| Crystal | Space group | System | Method | Remark | Result |
|---|---|---|---|---|---|
| rutile GeO₂ | P4₂/mnm | complex formed by a Sb substitutional on Ge and an O vacancy, most stable configuration of each charge state | HSE06 | not checked against measurements | defect relaxation volume in charge state +1 at E_F = E_VBM 7.4 Å3; charge-state +1 relaxation volume, Fermi level pinned to the conduction band edge 15.8 Å3; strain derivative of the defect formation energy, dE_f/dε, for biaxial tension in the (001) plane, q = +1, E_F at the VBM -177 meV/%; strain sensitivity of the charged-state formation energy at the VBM, q = +1, uniaxial tensile stress along [100], signed per unit tensile strain -49 meV/% |
| Si₂H₆ adsorption on fluorinated bixbyite In₂O₃(111), bridging F coverage 3.4 nm⁻² | - | coverage 0.56 per nm², reacted: split into 2 × SiH3 (on O), 1 Si-Si bond opened | r2SCAN+rVV10 | not checked against measurements; electrons probably enter the slab's conduction band, so it's sensitive to the cell and method; other products may be lower | energy change on reactive adsorption of the gas-phase molecule (negative if exothermic) -2.45 eV |
| alpha-quartz SiO₂ | - | complex formed by a C substitutional on O and a S substitutional on O, charge +1, spin 1/2, about C1 symmetry, nucleus: Si with 3 O at 1.60 to 1.64 Å and 1 C at 1.86 Å, 1.86 Å from the atom with the most spin | r2SCAN on HSE06 geometries | the isotropic part lacks core polarization | A_iso(²⁹Si) 34.8 MHz; silicon-29 dipolar hyperfine coupling constant (A∥ − A_iso)/2 -2.32 MHz |
| Ru(0001), with a quarter layer of O in hcp hollows (2×2) | - | band of the antisymmetric C-H stretch of CH3 bonded to N (mixed with the C-H stretch of CH3 bonded to N; the 3rd highest in wavenumber of 3 such; 2 modes per cell) at the reacting site after the step Hf(NMe2)4 → Hf(NMe2)3* + NMe2*, 1.0 nm² per periodic cell | r2SCAN+rVV10 | such values missed their lab check in r2SCAN+rVV10; the product may have lower forms | intensity-weighted band center in the harmonic approximation 2951 1/cm; anharmonicity-corrected wavenumber (Morse model) 2818 1/cm; ν̃_harm with H replaced by ²H 2184 1/cm |
| vapor-phase ligand metathesis of Ta(CH₃)₃Cl₂ with GeH₄ giving TaH(CH₃)₂Cl₂ and GeH₃CH₃ | - | - | PBE0-D3(BJ)//ωB97X-D3(BJ) | not checked against measurements | enthalpy of the singlet transition state relative to the separated reactants at 298 K 133.4 kJ mol⁻¹ |
| MgZnO2 (Pmc21) with In on 3.12% of the Mg sites (6.6×10²⁰ cm⁻³) | - | ordered alloy, periodic array of neutral dopants, at the undoped r2SCAN lattice, no spin-orbit coupling | TASK on r2SCAN geometries | not checked against measurements | number of conduction electrons per impurity atom 1 |
| Si at the fcc Cu Σ27(115)[11̄0] symmetric tilt grain boundary | - | A = 1.00 nm² per solute | r2SCAN | not checked against measurements | FS segregation energy with the solute in its most stable site on either fracture surface, substitutional site in bulk Cu as zero (negative = bound) -0.42 eV |
| beta-Ga₂O₃ | - | P interstitial, 1E20 defects/cc, defect charge +5, free-carrier scattering off | r2SCAN + T-matrix and Boltzmann transport | this method missed its lab check on dopants that give free carriers; the defect's scattering is probably a little low; the longest shear waves are probably too slow; rough, as a distortion around the defect is nearly unstable | ⟨τ_ph-def⁻¹⟩ at 1 THz 250 ns⁻¹ |
| trigonal YOF | - | Br substitutional on O | HSE06 | the carriers may be the host's own; this method missed its lab check on levels | FWHM at room temperature of the luminescence from hole capture by a centre of charge 0 0.69 eV |
| the reaction SiH2I2* → SiHI2* + H* on Ru/Si-terminated CsCl-type RuSi(110) precovered with 2.1 tmm per nm² | - | 0.97 nm² cell, tmm: trimethylenemethane | r2SCAN+rVV10//rev-vdW-DF2 | the same calculation in rev-vdW-DF2 missed its lab check on clean surfaces' barriers; the surface itself rearranges; the layer rearranges into a higher form than its reference, and a lower one may exist; the barrier may be too low, as DFT didn't follow the whole path | activation barrier for the back reaction starting from separately adsorbed products 1.22 eV; TS energy vs. gas-phase reactant -1.34 eV |
| amorphous Ga-Zn oxide (Ga:Zn = 1:2) | - | Zn atom (neighbours O at 1.89, 1.92, 2.04 and 2.06 Å; nearest metal Zn at 2.51 Å; 1.93 Å from the defect) at an O vacancy (charge +2; the missing O was bonded to 1 Ga and 2 Zn; nearest metals Zn at 1.9 Å, Ga at 2.2 Å, Zn at 2.6 Å, Ga at 3.2 Å and Ga at 3.9 Å) | HSE06 ΔSCF on r2SCAN geometries | not checked against measurements; a learned potential made the glass; includes a lasting rearrangement of the glass; without the cell's charged background, about 0.2 eV higher per unit of positive charge | Zn 2p core-level binding energy shift relative to the Zn average in the defect-free film 0.59 eV |
| hexagonal ZnS | P6₃mc | cleavage fracture on (101̄0) planes, B4 structure, cut through a 2.20 Å interplanar gap, each side ending in Zn and S atoms | r2SCAN | - | unrelaxed E_sep (opening δ = 0.15 Å) 0.070 J m⁻²; unrelaxed E_sep (opening δ = 0.3 Å) 0.226 J m⁻²; unrelaxed E_sep (opening δ = 0.45 Å) 0.416 J m⁻²; unrelaxed E_sep (opening δ = 0.6 Å) 0.612 J m⁻²; unrelaxed E_sep (opening δ = 0.8 Å) 0.853 J m⁻²; unrelaxed E_sep (opening δ = 1.05 Å) 1.103 J m⁻² |
| cubic TaC | Fm3̄m | freestanding 1.16 nm thick membrane with (111) surface orientation, made, 9 atomic layers, Ta-terminated on both sides, T = 300 K, transport along [101̄] | PBEsol + non-self-consistent spin-orbit coupling on rescaled r2SCAN geometries | not checked against measurements | ballistic conductance per unit width at E − E_F = -0.2 eV 7.99 G₀/nm; ballistic conductance per unit width at E − E_F = -0.1 eV 6.50 G₀/nm; ballistic conductance per unit width at E − E_F = +0.1 eV 7.65 G₀/nm; ballistic conductance per unit width at E − E_F = +0.2 eV 8.49 G₀/nm |
| the aqueous cleavage of the Si-N bond of Si(OH)3-NHSi(CH3)3 (a cluster model of SiCN) by HF with H3O⁺ | - | 3 further explicit waters, etchant at 1 mol/L, its parts already together, associative path | ωB97M-V/C-PCM//B3LYP-D4 | this method missed its lab check; ωB97M-V's Si-N barriers are far below those from measured etch rates | overall free-energy barrier ΔG‡ (25 °C, largest climb from the reactants or any earlier minimum) 29.2 kJ mol⁻¹; log10 of the per-bond transition state theory rate in s⁻¹ at 25 °C with 1 M preformed etchant complex 7.7 |
| bare TiO₂-terminated tetragonal SrTiO₃(001) after adsorption of 2.5 HCl per nm² | - | 1.21 nm² slab cell | r2SCAN+rVV10 | - | average Bader charge, before surface modification, on surface O atoms that receive 1 added H -1.25 e; mean Bader charge of surface O bonded to 1 added H, after modification -1.30 e; mean length of the intact back bonds to Sr, Ti before the modification (surface O bonded to 1 H of the added atoms) 2.312 Å; mean length of the intact back bonds to Sr, Ti after the modification (surface O bonded to 1 H of the added atoms) 2.558 Å |
| gaseous Mo(N(CH3)2)3I | - | - | ωB97M-V//ωB97X-D3(BJ) | - | E_T − E_S 15.3 kJ mol⁻¹ |
| bare θ-TaN(0001), ending in Ta | - | F atom (in C5HF6O2; bonded to C; one of 6 alike) of reacted hexafluoroacetylacetone (enol) (split into C5HF6O2 (on Ta) and H (on Ta)), surface coverage 1.12 nm⁻² | r2SCAN on r2SCAN+rVV10 geometries | the surface is metastable, as it has a lower form; other products may be lower | Bader atomic charge q(F) in the electronic ground state -0.68 e; Bader charge on core-ionised F, counting the hole's positive charge 0.03 e; extra electrons in the adsorbate's Bader volumes with the core hole relative to the ground state (overestimate of charge transfer) 0.47; spread of the F 1s initial-state shifts across like atoms (highest minus lowest) 0.24 eV |
| reaction SiH4* → SiH3* + H* on Ni-terminated δ-Ni2Si(100) (axes b < a < c) precovered with 1.9 (EtCp) per nm² | - | slab cell with a surface area of 1.57 nm² | r2SCAN+rVV10//rev-vdW-DF2 | the same calculation in rev-vdW-DF2 missed its lab check on clean surfaces' barriers; any barrier to entering the layer is left out | TS energy vs. gas-phase reactant -1.49 eV |
| Si₂H₆ on the (321) surface of molybdenum precovered with 7.2 chlorine atoms per nm² | - | slab cell with a surface area of 1.11 nm² | optB88-vdW//rev-vdW-DF2 | the same calculation in rev-vdW-DF2 missed its lab check on clean surfaces; the layer rearranges into a higher form than its reference, and a lower one may exist; an adsorbed state may be short-lived; it may split as it lands | E_ads (negative if bound) -0.65 eV; E_ads − E_ads(clean surface), positive if weaker 1.88 eV |
| NiAl (CsCl structure) Σ3 (111)[11̄0] STGB containing Ti substituted for Ni | - | segregant areal density 1.76 nm^-2 | PBEsol | not checked against measurements | most-stable-site segregation energy, bulk NiAl same-site reference, negative when bound -0.69 eV |
| tetragonal ordered Ga₀.₅Al₀.₅Sb | P4̄m2 | K substitutional on Al, ordered alloy, chemical potentials referenced to the elemental phases | HSE06 | not checked against measurements | energy of defect formation with the Fermi level at the gap centre 2.79 eV; most stable charge state with the Fermi level at midgap -1 e; formation energy at the VBM for charge state 0 3.01 eV; formation energy at the VBM for charge state -1 3.33 eV; formation energy at the VBM for charge state -2 3.91 eV |
| hydroxylated (0001) surface of hexagonal La₂O₃ with 10.0 OH groups per nm² | - | surface O atom (bonded to 3 La, and to Hf of the adsorbate; 1.0 Å below the adsorbate-free surface's top heavy atom) beside the adsorbed product of the step O-Hf(C5H5)(NMe2)2* + H2O → O-Hf(C5H5)(NMe2)(OH)* + HNMe2 (earlier: HfCp(NMe2)3 binds at O-H and loses NMe2 as HNMe2), surface coverage 0.83 nm⁻² | r2SCAN ΔSCF on r2SCAN+rVV10 geometries | its lab check passed, but had no case like this; one of several forms of this termination; the surface is metastable, as it has a lower form; the product may have lower forms; a little less sure, as it converged slowly | O 1s binding energy (referenced to the vacuum level of the adsorbate-free surface, calibrated to one measured line) 532.62 eV |
| 2H-WS2 | P63/mmc | vacancy of W next to interstitial H, 2H polytype, at the measured lattice, charge -1, Cs symmetry, local vibrational mode: the 2nd highest of 3, a bend or wag of H across its bond to S | r2SCAN | the ground state's spin is unsure | KE(defect H)/KE(mode) 0.96; mode kinetic energy fraction on S at 1.35 Å from the defect's H 0.03; angle of the mode eigenvector to the crystallographic c axis at the defect's hydrogen atom 46 ° |
| breaking of the Si-O bond in a cluster model of SiO₂, Si(OH)₂F-OSiH₃, on reaction with OH⁻ in the aqueous phase | - | 4 added explicit waters, c(etchant) = 1 mol/L, along the associative path | LC-ωPBE-D3(BJ)/SMD//B3LYP-D4 | this method missed its lab check; the change with temperature is unreliable | log10 of the Eyring rate constant per bond (s⁻¹) at 80 °C and 1 M etchant 3.5 |